DFT results

| Crystal | Symmetry | Theory | Theoretical bandgap energy [eV] |
|---|---|---|---|
| MnMoNbTa | F-43m | DFT-PBEsol | 0.0 |